Computed values

[r2SCAN+U] NaCo2F6 (space group C2): calculated minimum vertical gap between the valence and conduction bands = 0.94 eV
[DFT-r2SCAN] Mn3Ni2PtSb3 (space group P3m1): maximum local magnetic moment = 3.97 Bohr magnetons, μ_0M_s = 0.89 T, absolute value of the spin polarization at EF = 50 %, energetic preference for ferromagnetism over the lowest-lying alternative ordering = 100 meV per magnetic atom
[r2SCAN+rVV10] FrCsTe (space group Pnma): average volume per atom = 49.2 A^3/atom
[DFT-PBE] Li8SiAs (space group R-3m): mass per unit volume = 1.74 g/cm^3, decomposition energy (negative if stable) = 53 meV per atom, cohesive energy per atom = 2.39 eV atom⁻¹, density of states at the Fermi level = 0.26 per eV per atom
[r2SCAN+rVV10] LaGdI5Br (space group P1) (remark: the magnetic order is undecided): maximum local magnetic moment = 6.98 Bohr magnetons, μ_0M_s = 0.23 T, energetic preference for ferromagnetism over the lowest-lying alternative ordering = 0.0 meV per magnetic atom
[DFT-r2SCAN] Mo5B3 (space group I4/mcm), nonmagnetic calculation: average volume per atom = 11.7 A^3/atom
[r2SCAN+U] Cr5O12 (space group P622): formation energy from the elements = -1.72 eV atom⁻¹; vs experiment: Cr5O12 (Pbcn): formation enthalpy = -2935.1 kJ/mol (298 K)
[DFT-PBE] α-ditantalum carbide: magnetization M = 0.00 μB per atom